Task: estimate the DFT (r2SCAN) result for α-Ga$_{2}$O$_{3}$(0001) contacted by TiP.
Answer: interface energy -1.15 J m-2